Relaxed structures from a DFT study of these cases:
- RuO4 adsorbed on a full inhibitor layer of 1-octanethiol (bound by OctSH → C8H17S* + ½ H2; 5.7 per nm²) on bare Ru(0001)
- the reaction RuO4 → RuO3* + O* at a full inhibitor layer of 1-octanethiol (bound by OctSH → C8H17S* + ½ H2; 5.7 per nm²) on bare Ru(0001)
- the reaction RuO4 → RuO4* (between the inhibitors) at a full inhibitor layer of 1-octanethiol (bound by OctSH → C8H17S* + ½ H2; 5.7 per nm²) on bare Ru(0001)
- the reaction [C8H17S]* + RuO4 → [C8H17S]ORuO3* at a full inhibitor layer of 1-octanethiol (bound by OctSH → C8H17S* + ½ H2; 5.7 per nm²) on bare Ru(0001)
- RuO4 adsorbed on a full inhibitor layer of 1-octanethiol (bound by OctSH → C8H17S* + ½ H2; 5.7 per nm²), less one molecule per cell, on bare Ru(0001)
- the reaction RuO4 → RuO3* + O* at a full inhibitor layer of 1-octanethiol (bound by OctSH → C8H17S* + ½ H2; 5.7 per nm²), less one molecule per cell, on bare Ru(0001)

They can include metastable forms and reference structures, such as a clean host or a free molecule. Learned potentials proposed many of the starting structures, and made any amorphous part.

A slab (C72H153Ru100S9), relaxed in r2SCAN+rVV10 with the first 50 atoms held:
334
Lattice="13.485 0 0 -6.7425 11.6784 0 0 0 32.5" pbc="T T F"
Ru 0 1.557 6
Ru 2.697 1.557 6
Ru 5.394 1.557 6
Ru 8.091 1.557 6
Ru 10.788 1.557 6
Ru -1.349 3.893 6
Ru 1.348 3.893 6
Ru 4.045 3.893 6
Ru 6.742 3.893 6
Ru 9.439 3.893 6
Ru -2.697 6.229 6
Ru 0 6.229 6
Ru 2.697 6.229 6
Ru 5.394 6.229 6
Ru 8.091 6.229 6
Ru -4.046 8.564 6
Ru -1.349 8.564 6
Ru 1.348 8.564 6
Ru 4.045 8.564 6
Ru 6.742 8.564 6
Ru -5.394 10.9 6
Ru -2.697 10.9 6
Ru 0 10.9 6
Ru 2.697 10.9 6
Ru 5.394 10.9 6
Ru 1.348 0.779 8.126
Ru 4.045 0.779 8.126
Ru 6.742 0.779 8.126
Ru 9.439 0.779 8.126
Ru 12.136 0.779 8.126
Ru 0 3.114 8.126
Ru 2.697 3.114 8.126
Ru 5.394 3.114 8.126
Ru 8.091 3.114 8.126
Ru 10.788 3.114 8.126
Ru -1.349 5.45 8.126
Ru 1.348 5.45 8.126
Ru 4.045 5.45 8.126
Ru 6.742 5.45 8.126
Ru 9.439 5.45 8.126
Ru -2.697 7.786 8.126
Ru 0 7.786 8.126
Ru 2.697 7.786 8.126
Ru 5.394 7.786 8.126
Ru 8.091 7.786 8.126
Ru -4.046 10.121 8.126
Ru -1.349 10.121 8.126
Ru 1.348 10.121 8.126
Ru 4.045 10.121 8.126
Ru 6.742 10.121 8.126
Ru -0.003 1.547 10.235
Ru 5.396 1.546 10.237
Ru 8.086 1.549 10.236
Ru 10.796 1.547 10.245
Ru 2.705 1.557 10.238
Ru 4.043 3.896 10.249
Ru 6.748 3.893 10.247
Ru 9.449 3.89 10.245
Ru -2.686 6.213 10.238
Ru 2.696 6.227 10.238
Ru 8.088 6.221 10.23
Ru 4.051 8.566 10.247
Ru 6.744 8.563 10.242
Ru -5.396 10.898 10.247
Ru -0.003 10.895 10.236
Ru 5.405 10.892 10.218
Ru -1.344 3.929 10.287
Ru 1.356 3.897 10.265
Ru -0.001 6.213 10.264
Ru 5.391 6.231 10.255
Ru -1.345 8.55 10.278
Ru -4.037 8.559 10.251
Ru 1.346 8.556 10.252
Ru -2.698 10.907 10.25
Ru 2.705 10.896 10.252
Ru 1.375 0.785 12.29
Ru 4.085 0.754 12.326
Ru 6.749 0.788 12.302
Ru 9.431 0.788 12.309
Ru 12.153 0.787 12.277
Ru 0.004 3.066 12.319
Ru 2.694 3.116 12.33
Ru 5.39 3.132 12.3
Ru 8.105 3.126 12.309
Ru 10.804 3.071 12.32
Ru 1.377 5.449 12.323
Ru 9.425 5.447 12.271
Ru 4.072 5.45 12.33
Ru 6.751 5.479 12.321
Ru -2.693 7.785 12.317
Ru 2.741 7.776 12.277
Ru 5.376 7.785 12.282
Ru 8.069 7.819 12.289
Ru -4.019 10.076 12.308
Ru -1.336 10.121 12.329
Ru 1.414 10.092 12.317
Ru 4.076 10.093 12.316
Ru 6.735 10.091 12.327
Ru -0.025 7.849 12.367
Ru -1.318 5.445 12.616
S 2.699 1.468 14.051
S 8.049 1.551 14.054
S 12.105 2.213 14.136
S 5.361 4.634 14.097
S 7.989 9.321 14.142
S -3.005 6.023 14.167
S 0.316 5.85 14.293
S -0.473 9.272 14.298
S 2.838 10.061 14.256
H 3.627 7.901 15.105
H 12.699 0.235 15.377
H 10.96 0.542 15.428
H 1.115 3.851 15.427
H 6.494 7.904 15.375
H 10.362 3.993 15.461
H 8.861 4.931 15.536
H 8.169 7.328 15.488
H 1.913 8.199 15.489
C 2.911 8.65 15.458
H -2.57 9.015 15.531
H 1.581 0.005 15.555
C 11.943 1.004 15.556
H 3.631 4.002 15.591
C 9.949 4.991 15.634
C 7.527 8.21 15.566
H 0.724 11.551 15.605
C 2.108 0.948 15.719
C 7.41 0.964 15.682
H 6.355 1.254 15.692
C 0.416 4.646 15.695
C 4.47 4.694 15.716
H -1.497 7.607 15.69
C -1.537 8.697 15.696
H -0.58 4.21 15.793
H 4.071 5.708 15.806
H 1.377 1.715 15.989
H -2.957 11.596 16.579
H 5.798 3.342 16.731
H 4.337 9.636 16.727
C 3.177 0.806 16.785
H 9.236 1.261 16.77
H 3.858 1.666 16.766
C 3.307 9.262 16.794
C 8.171 1.496 16.878
C 12.113 1.685 16.896
H -0.4 2.186 16.936
H 8.093 2.589 16.918
C 5.352 4.33 16.893
C 0.821 5.405 16.948
H 1.863 5.732 16.864
C 7.698 8.924 16.888
H 7.076 9.828 16.897
H 11.36 2.475 17.005
H 6.185 5.042 16.959
C -3.111 5.6 16.952
H -2.016 5.613 17.016
H 0.223 6.324 17.018
H -3.427 6.65 16.99
H 0.151 9.05 16.963
H -4.747 9.263 16.982
C -0.927 9.262 16.97
H 2.68 10.149 16.961
H -1.014 10.355 16.973
H 3.814 7.461 17.881
H 5.991 11.585 17.949
H 7.9 7.102 18.024
H 6.277 7.777 18.04
H 2.139 7.958 18.049
C 3.167 8.34 17.998
H 11.02 0.25 18.09
C 2.497 0.705 18.148
C 12.01 0.723 18.077
H 3.77 3.577 18.149
H 10.101 3.807 18.129
H 8.71 4.868 18.119
C 7.342 8.045 18.084
H 1.019 11.47 18.126
H -4.995 11.581 18.118
C 7.636 0.881 18.168
H 6.552 1.051 18.229
H 1.253 3.688 18.179
C 4.56 4.339 18.196
C 0.624 4.588 18.217
C 9.808 4.863 18.164
H -1.482 7.597 18.215
C -1.527 8.691 18.249
H 1.93 1.63 18.317
H -0.412 4.228 18.258
H 4.041 5.301 18.298
H -2.595 8.945 18.309
H -2.835 11.177 19.243
C 3.416 0.474 19.337
H 4.219 1.225 19.341
H 5.949 3.153 19.341
C 3.506 9.064 19.297
H 4.553 9.394 19.269
H 9.385 1.267 19.365
C 8.3 1.419 19.429
C 12.271 1.431 19.401
H -0.202 1.855 19.388
C 5.415 4.108 19.434
C 7.648 8.73 19.408
H 0.253 8.906 19.433
H -4.768 8.985 19.441
H 2.906 9.984 19.354
H 11.591 2.289 19.491
H 8.152 2.504 19.487
H 6.189 4.886 19.488
C 0.933 5.365 19.488
H -2.112 5.495 19.493
C 10.274 5.477 19.478
H 1.978 5.696 19.472
H 0.327 6.282 19.507
H -3.524 6.529 19.52
C -0.809 9.181 19.499
H 7.111 9.687 19.451
H -0.83 10.277 19.534
H 3.863 7.32 20.511
H 6.052 11.362 20.546
C 2.643 0.543 20.648
C 12.116 0.544 20.627
H 7.796 6.927 20.577
H 6.216 7.689 20.634
H 2.216 7.912 20.576
C 7.294 7.902 20.634
C 3.263 8.24 20.553
H 1.198 11.357 20.644
H -4.914 11.485 20.624
H 11.103 0.122 20.65
C 7.77 0.762 20.697
H 6.678 0.888 20.74
H 2.154 1.524 20.717
H 3.86 3.303 20.686
H 1.288 3.651 20.734
H 10.104 3.7 20.68
C 4.6 4.114 20.719
H 8.676 4.712 20.708
C 9.775 4.746 20.716
H -0.371 4.211 20.754
C 0.671 4.559 20.752
H 4.02 5.045 20.773
H -1.375 7.524 20.752
C -1.396 8.62 20.786
H -2.46 8.893 20.848
C 3.582 8.996 21.836
H 4.634 9.312 21.826
C 3.481 0.319 21.898
H 4.318 1.032 21.914
H 9.479 1.18 21.939
C 12.394 1.284 21.928
H -0.067 1.675 21.913
H 6.024 3.051 21.936
C 7.676 8.594 21.935
H -4.726 8.788 21.938
H 2.993 9.923 21.863
H -2.81 10.999 21.864
C 8.39 1.31 21.975
H 11.739 2.165 21.991
H 8.22 2.392 22.029
C 5.443 3.981 21.979
H 6.178 4.798 22.011
C 0.952 5.328 22.034
H -2.133 5.422 22.014
C 10.254 5.381 22.015
H 1.996 5.664 22.035
H 0.381 8.812 21.983
C -0.678 9.101 22.039
H 7.197 9.582 21.971
H 0.343 6.243 22.052
H -3.567 6.427 22.057
H -0.685 10.197 22.067
H 7.774 6.822 23.146
H 3.89 7.262 23.067
H 2.254 7.877 23.101
C 3.305 8.19 23.098
H 6.105 11.222 23.102
H 11.173 0.035 23.179
C 12.198 0.424 23.169
C 2.666 0.465 23.176
C 7.845 0.648 23.234
H 2.206 1.461 23.191
H 3.897 3.171 23.233
H 10.141 3.608 23.221
H 8.686 4.578 23.247
H 6.221 7.632 23.188
C 7.303 7.811 23.186
H 1.265 11.244 23.171
H -4.909 11.429 23.153
H 6.755 0.782 23.265
H 1.298 3.608 23.267
C 4.614 4.001 23.256
H -0.358 4.168 23.282
C 0.682 4.515 23.292
C 9.782 4.643 23.26
H 4.012 4.917 23.277
H -1.287 7.462 23.291
C -1.284 8.558 23.325
H -2.34 8.853 23.374
C 3.486 0.258 24.44
C 3.616 8.954 24.376
H 4.669 9.248 24.412
H 3.019 9.869 24.44
H 4.317 0.968 24.49
H 9.546 1.009 24.529
C 8.468 1.185 24.515
C 12.483 1.173 24.463
H 0.035 1.516 24.495
H 6.053 2.993 24.525
C 5.464 3.914 24.515
C 7.713 8.526 24.466
H -4.691 8.694 24.491
H 7.231 9.505 24.54
H -2.831 10.93 24.468
H 11.843 2.056 24.554
H 8.313 2.263 24.606
H 6.165 4.753 24.571
H -2.15 5.336 24.606
C 0.96 5.287 24.574
C 10.243 5.301 24.553
H 2.006 5.604 24.621
H 0.343 6.188 24.63
H -3.607 6.329 24.621
H 0.494 8.724 24.555
C -0.554 9.034 24.574
H -0.569 10.125 24.645
H 2.882 0.388 25.34
H 12.309 0.545 25.34
H 3.405 8.357 25.265
H 8.042 0.71 25.401
H 4.853 3.928 25.419
H 9.885 4.759 25.431
H 7.443 7.954 25.356
H 0.752 4.685 25.461
H -1.004 8.632 25.484

A slab (C72H153O4Ru101S9), relaxed in r2SCAN+rVV10 with the first 50 atoms held:
339
Lattice="13.485 0 0 -6.7425 11.6784 0 0 0 35" pbc="T T F"
Ru 0 1.557 6
Ru 2.697 1.557 6
Ru 5.394 1.557 6
Ru 8.091 1.557 6
Ru 10.788 1.557 6
Ru -1.349 3.893 6
Ru 1.348 3.893 6
Ru 4.045 3.893 6
Ru 6.742 3.893 6
Ru 9.439 3.893 6
Ru -2.697 6.229 6
Ru 0 6.229 6
Ru 2.697 6.229 6
Ru 5.394 6.229 6
Ru 8.091 6.229 6
Ru -4.046 8.564 6
Ru -1.349 8.564 6
Ru 1.348 8.564 6
Ru 4.045 8.564 6
Ru 6.742 8.564 6
Ru -5.394 10.9 6
Ru -2.697 10.9 6
Ru 0 10.9 6
Ru 2.697 10.9 6
Ru 5.394 10.9 6
Ru 1.348 0.779 8.126
Ru 4.045 0.779 8.126
Ru 6.742 0.779 8.126
Ru 9.439 0.779 8.126
Ru 12.136 0.779 8.126
Ru 0 3.114 8.126
Ru 2.697 3.114 8.126
Ru 5.394 3.114 8.126
Ru 8.091 3.114 8.126
Ru 10.788 3.114 8.126
Ru -1.349 5.45 8.126
Ru 1.348 5.45 8.126
Ru 4.045 5.45 8.126
Ru 6.742 5.45 8.126
Ru 9.439 5.45 8.126
Ru -2.697 7.786 8.126
Ru 0 7.786 8.126
Ru 2.697 7.786 8.126
Ru 5.394 7.786 8.126
Ru 8.091 7.786 8.126
Ru -4.046 10.121 8.126
Ru -1.349 10.121 8.126
Ru 1.348 10.121 8.126
Ru 4.045 10.121 8.126
Ru 6.742 10.121 8.126
Ru -0.003 1.532 10.234
Ru 2.708 1.559 10.225
Ru 5.393 1.555 10.245
Ru 8.087 1.556 10.228
Ru 1.363 3.89 10.231
Ru 4.055 3.905 10.244
Ru 6.746 3.898 10.236
Ru 9.447 3.892 10.208
Ru -2.668 6.234 10.239
Ru -0.002 6.231 10.232
Ru 2.719 6.245 10.239
Ru 5.385 6.209 10.232
Ru 8.071 6.233 10.22
Ru -5.392 10.882 10.232
Ru -2.693 10.901 10.249
Ru -0.006 10.89 10.241
Ru 2.696 10.896 10.248
Ru 5.4 10.882 10.236
Ru 10.784 1.542 10.251
Ru -1.343 3.919 10.258
Ru -1.326 8.55 10.309
Ru -4.039 8.566 10.254
Ru 1.333 8.557 10.288
Ru 4.026 8.591 10.251
Ru 6.771 8.59 10.251
Ru 1.369 5.419 12.249
Ru 9.45 5.438 12.22
Ru 1.379 0.79 12.271
Ru 4.07 0.761 12.317
Ru 6.744 0.811 12.298
Ru 9.433 0.796 12.304
Ru 12.143 0.831 12.289
Ru 0.013 3.075 12.292
Ru 2.688 3.122 12.295
Ru 5.406 3.133 12.304
Ru 8.096 3.139 12.277
Ru 10.81 3.081 12.299
Ru 6.825 5.483 12.336
Ru 8.085 7.707 12.339
Ru -2.724 7.786 12.33
Ru 5.4 7.892 12.298
Ru -4.058 10.075 12.317
Ru -1.342 10.138 12.332
Ru 1.42 10.111 12.321
Ru 2.737 7.722 12.351
Ru -1.375 5.427 12.516
Ru 3.992 5.458 12.494
Ru 4.057 10.131 12.48
Ru 6.786 10.113 12.497
Ru -0.024 7.89 12.649
O 5.402 9.358 13.708
S 2.645 1.589 14.034
S 0.24 6.021 14.046
O 7.382 6.562 13.98
O 3.372 6.695 14.016
S 7.893 1.741 14.09
S 12.085 2.291 14.124
S -2.988 6.039 14.152
S 5.117 4.369 14.294
S -5.227 10.274 14.339
S 2.642 10.473 14.297
Ru 5.424 6.626 14.402
S -0.572 9.453 14.385
H 8.609 5.105 15.239
H 10.012 4.004 15.335
H 3.262 8.333 15.298
H 7.026 8.484 15.376
H -2.774 9.303 15.396
C 9.671 5.033 15.489
H -4.718 8.22 15.531
H 12.349 0.409 15.599
H 10.69 1.016 15.575
H 6.031 1.806 15.587
H 0.727 4.396 15.638
H 3.254 5.008 15.608
C 7.971 8.964 15.6
C 2.732 9.219 15.639
H 1.089 0.844 15.668
C 11.738 1.313 15.669
C 1.928 1.536 15.739
C 7.089 2.039 15.734
H 3.522 3.255 15.663
C 0.102 5.289 15.729
H -1.824 7.841 15.694
C -1.789 8.932 15.681
C 4 4.221 15.752
H -0.935 4.964 15.818
H 1.681 8.959 15.81
H 1.548 2.547 15.907
H 7.195 3.108 15.933
O 5.349 7.362 15.981
H 7.636 0.136 16.571
H 3.179 0.071 16.672
C 2.887 1.113 16.831
C 7.712 1.198 16.831
H 3.811 1.698 16.8
H 5.73 4.913 16.843
H 1.585 6.451 16.769
H 4.455 9.8 16.777
H 8.782 1.429 16.902
C 12.021 2.109 16.927
H -0.419 2.435 16.934
H 11.414 3.022 16.937
C 9.964 5.568 16.87
C 0.539 6.154 16.89
H -3.814 6.621 16.924
H -0.05 7.075 16.923
C 3.365 9.816 16.888
H 7.137 10.424 16.926
C -1.31 9.49 17.016
C 7.897 9.631 16.962
H -1.465 10.576 17.044
H 3.063 10.862 17.003
C 4.787 4.396 17.05
H -2.444 5.542 17.069
H -0.225 9.344 17.097
H -4.639 10.131 17.189
H 5.041 3.422 17.479
H 3.735 6.162 17.485
H 9.439 3.71 17.845
H 8.156 4.913 17.848
H 6.562 8.247 17.935
C 9.241 4.785 17.962
C 4.006 5.255 18.032
H 3.21 7.991 18.015
H 12.288 0.343 18.136
H 5.985 1.168 18.117
H 0.89 4.41 18.097
H -1.858 7.739 18.139
H 8.257 7.834 18.103
C 7.555 8.678 18.104
C 2.951 9.047 18.139
H 1.3 0.684 18.221
H 10.679 1.021 18.214
C 2.21 1.297 18.186
C 11.741 1.294 18.186
C 7.04 1.464 18.176
C 0.344 5.359 18.18
C -1.979 8.828 18.217
H -3.061 9.007 18.198
H 1.855 9.084 18.23
H 1.877 2.341 18.272
H 3.071 4.75 18.305
H -0.712 5.075 18.271
H 7.045 2.544 18.376
H 5.818 5.831 19.05
H 0.965 11.344 19.168
C 7.7 0.748 19.348
C 9.677 5.232 19.349
C 4.764 5.649 19.296
H -3.302 11.61 19.302
C 3.085 0.967 19.383
H 8.752 1.055 19.409
H 3.979 1.603 19.371
H -0.304 2.274 19.449
H -2.714 5.164 19.418
H 1.85 6.29 19.404
H 4.66 9.405 19.396
C 7.627 9.39 19.449
C 3.576 9.576 19.424
C 12.112 2.027 19.468
H 11.581 2.987 19.51
C 0.778 6.068 19.453
H 9.442 6.296 19.477
H 0.273 7.038 19.532
H -0.313 9.155 19.536
C -1.403 9.288 19.55
H 6.911 10.224 19.458
H 3.441 10.662 19.476
H 4.378 6.614 19.644
H -4.866 9.854 19.555
H -1.567 10.366 19.677
H 5.195 3.733 20.226
H 9.316 3.37 20.368
H 7.967 4.492 20.43
H 0.886 4.218 20.542
C 9.062 4.433 20.487
C 4.652 4.66 20.452
H 5.973 0.699 20.631
H 3.597 4.372 20.571
H -1.825 7.458 20.597
H 8.046 7.63 20.614
H 3.068 7.85 20.614
H 6.357 8.09 20.611
H 12.292 0.239 20.654
H 1.45 0.519 20.705
C 7.013 1.048 20.674
C 2.346 1.154 20.7
C 11.801 1.22 20.722
C 0.48 5.228 20.689
C -1.984 8.535 20.739
C 7.375 8.498 20.655
C 2.986 8.942 20.677
H 1.907 9.151 20.71
H 10.724 1.008 20.756
H 6.961 2.137 20.812
H 1.984 2.19 20.761
H -0.607 5.095 20.783
H -3.074 8.674 20.764
H 6.218 5.488 21.691
C 9.532 4.921 21.849
C 5.148 5.252 21.766
H 1.018 11.02 21.758
C 7.7 0.43 21.884
C 3.19 0.849 21.927
H 8.737 0.789 21.933
H 4.071 1.504 21.934
H 10.631 4.921 21.874
H 2.13 5.856 21.913
H 4.646 6.217 21.926
H 4.708 9.211 21.937
H -3.17 11.5 21.856
C 12.221 1.905 22.013
H -0.185 2.097 21.988
C 1.035 5.8 21.984
H 9.235 5.97 21.979
H -0.295 8.85 22.031
C 7.583 9.229 21.975
C 3.63 9.413 21.973
H -4.884 9.643 22.003
H 6.91 10.096 22.021
H 11.742 2.891 22.079
H 0.691 6.834 22.113
C -1.387 8.956 22.074
H 3.53 10.501 22.058
H -1.574 10.024 22.242
H 5.437 3.414 22.844
H 9.356 3.062 22.914
H 0.953 3.937 23.043
H 3.838 4.103 23.021
H 7.911 4.052 22.958
C 9.006 4.097 23.015
C 4.904 4.363 22.977
H -1.717 7.09 23.085
H 8.02 7.479 23.14
H 3.133 7.664 23.12
H 12.343 0.102 23.178
H 1.548 0.356 23.221
H 5.968 0.37 23.15
C 6.994 0.751 23.194
C 2.426 1.014 23.233
C 0.65 4.977 23.206
H 6.341 7.962 23.19
C 7.364 8.356 23.203
C 3.033 8.752 23.209
H 1.953 8.947 23.229
H 10.798 0.914 23.281
C 11.88 1.094 23.257
H 6.909 1.839 23.296
H 2.037 2.038 23.289
H -0.444 4.955 23.293
H -3.017 8.246 23.282
C -1.924 8.155 23.252
C 5.33 5.022 24.282
H 6.395 5.268 24.269
H 1.052 10.776 24.346
C 7.701 0.183 24.416
C 9.432 4.659 24.364
H 10.522 4.721 24.433
H 4.784 5.957 24.441
H -3.062 11.389 24.424
H 8.71 0.596 24.51
C 3.274 0.726 24.462
H 4.12 1.416 24.524
C 1.262 5.493 24.5
H 2.354 5.468 24.452
H 9.042 5.671 24.507
H 4.731 8.965 24.539
C 7.624 9.099 24.506
C 3.668 9.219 24.51
C 12.317 1.765 24.551
H -0.086 1.912 24.57
H -0.241 8.501 24.571
C -1.33 8.594 24.582
H -4.826 9.45 24.555
H 6.978 9.978 24.592
H 3.587 10.303 24.621
H 11.849 2.747 24.659
H 0.966 6.527 24.69
H -1.561 9.643 24.789
H 5.145 4.377 25.144
H 9.078 4.044 25.193
H 7.16 0.413 25.336
H 2.696 0.818 25.383
H 12.045 1.169 25.425
H 0.952 4.893 25.358
H -1.708 7.996 25.414
H 7.444 8.466 25.377
H 3.193 8.758 25.379
